DFT results

Within GGA-PBEsol, BeMg2SSe2 in Imm2, No. 44 (remark: doubtful) is found to have a hole effective mass m_h* harmonically averaged over directions of 0.516 mₑ.
Within rMS-RPBEl, K2ZrTiO6 in Cm, No. 8 (SL with (m, n) = (1, 1)) (remark: doubtful) is found to have a hole effective mass m_h* harmonically averaged over directions of 4.839 mₑ.
Within r²SCAN, KNaTe in P4/nmm (remark: doubtful) is found to have a hole effective mass m_h* harmonically averaged over directions of 0.807 mₑ.
Sr2MgH6 in P-3m1, No. 164 was studied in GGA-PBEsol (remark: doubtful), where its hole effective mass m_h* harmonically averaged over directions equals 0.466 mₑ.
Ba2SrMgS4 in P2/m was studied in HSE, where its hole effective mass m_h* harmonically averaged over directions equals 0.568 mₑ.
Within GGA-PBEsol, Ca2SiGeO6 in R-3m, No. 166 (SL with (m, n) = (2, 2)) is found to have a hole effective mass m_h* harmonically averaged over directions of 0.884 mₑ, a G_VRH of 140.6 GPa, a Young's modulus (Voigt–Reuss–Hill average) of 345.1 GPa, an isotropic Poisson ratio (VRH) of 0.227, a longitudinal acoustic velocity (polycrystalline average) of 9.200 km/s and a transverse wave speed c_T in a polycrystalline solid of 5.469 km/s.
RbKBa2P2 in P-4m2, No. 115 (SL with (m, n) = (1, 1)) was studied in HSE, where its hole effective mass m_h* harmonically averaged over directions equals 1.193 mₑ.
CuPN2 in I-42d, No. 122 was studied in HSE, where its hole effective mass m_h* harmonically averaged over directions equals 1.614 mₑ.
CrWMn2O8 in C2/m, No. 12 (SL with (m, n) = (2, 2)) was studied in r²SCAN (remark: doubtful), where its hole effective mass m_h* harmonically averaged over directions equals 1.476 mₑ.
NaYbSe2 in P63/mmc was studied in r²SCAN, where its hole effective mass m_h* harmonically averaged over directions equals 0.460 mₑ.
Sr2SiGeO6 in P4/mmm, No. 123 (SL with (m, n) = (1, 1)) was studied in BEEF-vdW, where its hole effective mass m_h* harmonically averaged over directions equals 1.021 mₑ and its median photon energy of the optical transitions equals 9.707 eV.
Within mBJ, Cs3Rb3TeSe5 in P31m (1 + 1 superlattice) (remark: doubtful) is found to have a hole effective mass m_h* harmonically averaged over directions of 2.961 mₑ.
wurtzite MgS in P63mc, No. 186 was studied in BLYP+U, where its hole effective mass m_h* harmonically averaged over directions equals 0.783 mₑ, its G_VRH equals 22.17 GPa, its Young's modulus (Voigt–Reuss–Hill average) equals 58.21 GPa, its elastic stiffness constant C11 equals 84.10 GPa, its elastic stiffness constant C12 equals 40.49 GPa and its elastic stiffness constant C13 equals 33.31 GPa.
Cu2AlGaO4 in P2/c (2 + 2 superlattice) was studied in TPSS (remark: doubtful), where its hole effective mass m_h* harmonically averaged over directions equals 2.052 mₑ.
Rb2MnBr2Cl2 in Cmm2, No. 35 (SL with (m, n) = (2, 2)) was studied in GGA-PBEsol (remark: not the ground state; doubtful), where its hole effective mass m_h* harmonically averaged over directions equals 0.520 mₑ.
Within AM05, AgGa2S3Br in Cm (remark: doubtful) is found to have a hole effective mass m_h* harmonically averaged over directions of 1.156 mₑ.